First-principles data

Formula & Space group & System & Theory & Remark & Sr 3d ΔBE (initial state, defective minus perfect crystal, 4-atom average at 3.3 Å from the defect center) [eV] & Sr 3d ΔBE (initial state, defective minus perfect crystal, 4-atom average at 3.4 Å from the defect center) [eV] & Ti 2p ΔBE (initial state, defective minus perfect crystal, 6-atom average at 3.9 Å from the defect center) [eV] \\
\hline
tetragonal SrTiO3 & I4/mcm & Zn on Ti's site, charge -2 & DFT-r2SCAN & such values missed their lab check, which had only other elements & 0.07 & 0.07 & -0.29 \\